Calculated properties

| Formula | Case | Method | Remark | Result |
|---|---|---|---|---|
| (110) MgF2 surface | reaction Mg(NH3)* + NH3(g) → Mg(NH3)2* at a top Mg atom (originally bonded to 5 F), 1.58 nm² supercell | ωB97M-V//r²SCAN+rVV10 | not checked against measurements; a state may be metastable | ΔE_uptake of the ligand -0.10 eV |
| Si-substituted rutile TiO2 (1 Si_Ti per 8-f.u. cell) | (110) film with in-plane lattice parameters fixed to those of RuO2, P1 symmetry, ideal rutile axes ordered a ≤ b | r²SCAN+rVV10 | not checked against measurements; for one orientation of the dopants; undoped rutile TiO2 comes out much too soft; includes local shifts around the defects | mean polar off-centring of titanium along the a axis 0.010 angstrom; polar displacement parallel to b averaged over titanium sites 0.007 angstrom; c component of the average Ti polar displacement 0.067 angstrom |
| CF2 adsorbed on θ-TaN(0001), with a full layer of NH in the places of the next N | coverage 1.12 per nm², intact | r²SCAN+rVV10 | an idealized termination; at best metastable, as a reacted form is lower in r2SCAN+rVV10; a bond of the surface opens | E_def(surface) 2.24 eV; adsorbate preparation energy 0.04 eV; interaction energy (E_int) of the distorted fragments, adsorbate and surface -4.34 eV; E_ads,nl (nonlocal dispersion part of the adsorption energy) -0.24 eV; ZPE change on adsorption 0.13 eV; highest harmonic wavenumber of the adsorbate 1701 cm^-1 |
| reaction Ti(CH3CH(CH3)O)2(NH)* → Ti(CH3CH(CH3)OH)(CH3CH(CH3)O)N* on N/Ti-terminated TiN(100) | - | r²SCAN+rVV10//rev-vdW-DF2 | the same calculation in rev-vdW-DF2 missed its lab check | Ea from the adsorbed reactant 2.00 eV |
| adsorbate-free Mo (110) facet | N atom (bonded to 2 C and Zr, and to Mo of the surface; one of 3 alike) of intact adsorbed Zr(NMe2)4, adsorbate coverage of 0.89 per nm² | PBEsol ΔSCF on r²SCAN+rVV10 geometries | not checked against measurements | N 1s XPS chemical shift vs. N bonded to 2 C and Zr in gas-phase Zr[N(CH3)2]4 (adsorbate-free surface work function added) 0.51 eV |
| gas-phase dissociative electron attachment e⁻ + PGMEA → CH3OCH2CH(O)CH3⁻ + CH3CO | parent molecule: 1-methoxy-2-propyl acetate | ωB97M-V//ωB97X-D3(BJ) | not checked against measurements | thermochemical reaction threshold ΔE(0 K) 2.31 eV |
| gas-phase dissociative ionization e⁻ + Mg(NEtMe)(OH) → Mg(NEtMe)⁺ (rearranged) + OH + 2 e⁻ | - | CCSD(T)//ωB97X-D3(BJ) | not checked against measurements | thermochemical reaction threshold ΔE(0 K) 11.38 eV |
| Sb_3 cluster on α-cristobalite SiO2(101) with 4.9 single silanols per nm² | energetically preferred flat adsorption geometry | r²SCAN+rVV10 | the flat form isn't level | closest Sb···Sb contact within the cluster 2.69 angstrom; min. distance to a surface hydrogen atom 2.93 angstrom; net Bader charge of the cluster 0.10 e; Σm_Hirshfeld over the cluster atoms (spin only) 0.9 μ_B; E_adh, frozen free-cluster reference (positive = bound) 0.53 eV |
| SiHCl3 adsorbed on bare NiAl(110) | coverage 1.08 per nm², intact | r²SCAN+rVV10 | this method missed its lab check; at best metastable, as a reacted form is lower in r2SCAN+rVV10 | energy of adsorption, negative when adsorption is favorable -0.35 eV |
| gaseous NiO2 | name: nickel dioxide | r²SCAN-D4//ωB97X-D3(BJ) | not checked against measurements; the double hybrid and the other functionals disagree; a ground state's spin is unsure | VDE (anion) 3.19 eV |
| amorphous In-Ga-Zn-O (In:Ga:Zn = 1:3:6) | interstitial H (charge 0; as H on metal; nearest metals Zn at 1.7 Å, Zn at 1.7 Å, Zn at 2.6 Å, Zn at 3.3 Å and Ga at 3.4 Å) | LAK on r²SCAN geometries | not checked against measurements; a learned potential made the glass; the structure isn't a minimum in HSE06; this form is never the stable one in HSE06 | RMS field spread σB of the whole In, Ga and H EPR hyperfine pattern about its center of gravity 6.5 mT; second-moment width √M2 of the full In, Ga and H ESR hyperfine envelope omitting the nucleus with the largest share of M2 3.8 mT; spin-density participation ratio normalised to a cell of about 150 atoms 0.052 |
| gas-phase dissociative ionization e⁻ + RhCp(NCMe) → RhCp + MeCN⁺ + 2 e⁻ | NCMe: acetonitrile | r²SCAN-D4//ωB97X-D3(BJ) | not checked against measurements | thermochemical reaction threshold ΔE(0 K) 13.05 eV |